{"formula": "LuMn4Y", "sg": "I-4m2, tetragonal", "xc": "PBEsol", "B0 [GPa]": 94}
{"formula": "Al4Co2FeMn", "sg": "Imm2, orthorhombic", "xc": "r2SCAN", "B0 [GPa]": 141}
{"formula": "C3CuGa2Hf2Mn4", "sg": "Cmcm, orthorhombic", "xc": "r2SCAN", "B0 [GPa]": 121}
{"formula": "N3PW", "sg": "P-6m2, hexagonal", "xc": "r2SCAN+rVV10", "B0 [GPa]": 360}
{"formula": "Cd8SeTe7", "sg": "F-43m, cubic", "xc": "r2SCAN+rVV10", "B0 [GPa]": 44}
{"formula": "La14Cr14O39", "sg": "C2", "xc": "r2SCAN+U", "B0 [GPa]": 168}
{"formula": "MoNbO4", "sg": "Pca2_1, orthorhombic", "xc": "r2SCAN+U", "B0 [GPa]": 169}
{"formula": "MnPd4Te", "sg": "I4/mmm", "xc": "r2SCAN", "B0 [GPa]": 51}